Simulation summary

[r2SCAN] Ni2PdCo(100) surface (I-4m2, tetragonal), film 8.9 angstroms in thickness: density of states N(E) averaged over approximately E_F ± 0.2 eV = 1.050 states/eV per atom, degree of spin polarisation around E_F = -78.86 %, maximum local spin moment = 2.156 μ_B
[r2SCAN] MoCr4 (I4/m), (100) surface, 6.5 Å film: density of states N(E) averaged over approximately E_F ± 0.2 eV = 1.141 states/eV per atom
[PBEsol] AlZnFe2(100) surface (I-4m2, tetragonal), film 5.4 angstroms in thickness: density of states N(E) averaged over approximately E_F ± 0.2 eV = 0.731 states/eV per atom, maximum local spin moment = 2.462 μ_B
[v2-sregTM] Ni2Ti3Si4(001) surface (C2/m, monoclinic), film 20.4 angstroms in thickness: density of states N(E) averaged over approximately E_F ± 0.2 eV = 0.527 states/eV per atom
[rev-vdW-DF2] Al4CuNi(10-10) surface (P-3m1, trigonal), film 9.8 angstroms in thickness: density of states N(E) averaged over approximately E_F ± 0.2 eV = 0.412 states/eV per atom
[r2SCAN] ordered TaW0.8Mo0.2(101) surface (P4/mmm, tetragonal), film 12.6 angstroms in thickness: density of states N(E) averaged over approximately E_F ± 0.2 eV = 0.687 states/eV per atom
[HSE12s+SOC] Ga2Ru2La2C, (100)-cut slab, thickness ≈ 13 Å, indices referred to the ordered cell, Si substituted for the outermost Ga: density of states N(E) averaged over approximately E_F ± 0.2 eV = 0.570 states/eV per atom
[HSE06] In2Ti6N(111) surface (Fm-3m, cubic), film 4.8 angstroms in thickness: density of states N(E) averaged over approximately E_F ± 0.2 eV = 1.494 states/eV per atom
[optB88-vdW] GaPd2Sc2(001) surface (Immm, orthorhombic), film 11.5 angstroms in thickness: density of states N(E) averaged over approximately E_F ± 0.2 eV = 0.704 states/eV per atom
[r2SCAN] InZnY2, (110)-cut slab, thickness of about 10 Å, with substitution of the outermost In by Pb: density of states N(E) averaged over approximately E_F ± 0.2 eV = 0.526 states/eV per atom
[HSE06+D3(BJ)] BiTeSe4 (P2/m, monoclinic), free-standing 2D crystal, 1-layer: density of states N(E) averaged over approximately E_F ± 0.2 eV = 0.411 states/eV per atom
[r2SCAN-L] InAg4Au (C2/m, monoclinic): density of states N(E) averaged over approximately E_F ± 0.2 eV = 0.302 states/eV per atom
[r2SCAN+rVV10] Zr3O (R-3c), (10-10) surface, 4.8 Å film: density of states N(E) averaged over approximately E_F ± 0.2 eV = 0.815 states/eV per atom
[PBEsol] Rh5Ge2Si(100) surface (Pbam, orthorhombic), film 5.4 angstroms in thickness: density of states N(E) averaged over approximately E_F ± 0.2 eV = 0.903 states/eV per atom
[MS1] TiMo3Ga2C2 (P3m1), (11-20) surface, 7.6 Å film: density of states N(E) averaged over approximately E_F ± 0.2 eV = 0.602 states/eV per atom
[vdW-DF] In3Au2(0001) surface (P63/mmc, hexagonal), film 6.6 angstroms in thickness: density of states N(E) averaged over approximately E_F ± 0.2 eV = 0.375 states/eV per atom